Calculated properties

Q: What does GGA-PBEsol give for Sr₃CaO₁₂ [C2]?
A: The volume is 13.6 Å³ per atom.

Task: estimate the MACE-MPA-0 (machine-learned potential) result for NaRuO₃ [C2/m] (remark: doubtful: it relaxed to a cell whose proportions differ from the given one's by over 8%).
Answer: elastic Debye temperature 317.7 K